Simulation summary

Formula	Symmetry	Theory	Remark	Energy relative to the composition-weighted average of Sn$_{2}$Ge$_{3}$SSe$_{4}$ and Sn$_{2}$Ge$_{3}$STe$_{4}$ in their R3m forms [meV atom⁻¹]
Sn4Ge6S2Te5Se3	Pm	DFT (r2SCAN)	doubtful: it includes the strain energy of another functional's geometry	10.12